Simulation summary

Calculations on 4H-SiC(0001) contacted by ErPt₃ with r2SCAN with HSE06 band edges (remark: this method failed its lab check; 4f levels left out) yield an electron injection barrier of 1.50 eV and a hole injection barrier of 1.63 eV.
With r2SCAN with HSE06 band edges, we obtain for CdZnTe₂(001) contacted by α-FeSi₂ (remark: this method failed a lab check: a barrier's change between two contacts on one III–V crystal; this method failed a lab check: a barrier's change between two nitrides or other such compounds on Si or Ge) an electron injection barrier of 1.00 eV and a hole injection barrier of 0.48 eV.
Calculations on tetragonal CuAlS₂(110) contacted by cubic CoSi₂(110) with r2SCAN+rVV10 with HSE06 band edges (remark: this method failed a lab check: a barrier's change between two metals on one substrate) yield an electron injection barrier of 1.79 eV and a hole injection barrier of 1.34 eV.
Calculations on R-3 Mo3Te4(01-12) on Pmn21 Ag3PSe4(110) with r2SCAN+rVV10 (remark: this method failed a lab check: work of separation) yield a work of separation W_sep of 0.51 J/m^2.
Calculations on the Zn₀.₈₇₅Cd₀.₁₂₅Se₀.₁₈₇₅Te₀.₈₁₂₅/InAs heterojunction, pseudomorphic on InAs(110) with HSE06 + SOC yield a valence band step from InAs to Zn₀.₈₇₅Cd₀.₁₂₅Se₀.₁₈₇₅Te₀.₈₁₂₅ of -0.198 eV, a calculated energy gap of Zn₀.₈₇₅Cd₀.₁₂₅Se₀.₁₈₇₅Te₀.₈₁₂₅ of 1.691 eV and a calculated energy gap of InAs of 0.300 eV.
Calculations on 4H-SiC with an a-NbTaO₅ overlayer with dielectric-dependent PBE0 (remark: a learned potential made the glass) yield a calculated insulator bandgap Eg of 5.089 eV.
With DFT-r2SCAN, we obtain for Ag3Sb on Si(111) an interface energy of 0.57 J/m^2.
With r2SCAN+rVV10 with HSE06 band edges, we obtain for monoclinic ScAl₃N₄(010) [wurtzite (11-20)] grown on orthorhombic CaNb₂O₄(010) a valence band step from CaNb₂O₄ to ScAl₃N₄ of -3.89 eV and a conduction band step from CaNb₂O₄ to ScAl₃N₄ of -0.94 eV.